DFT results

## HfTa2C3 (space group Immm)
DFT-r2SCAN results
Ead of F using r²SCAN: -1.686 eV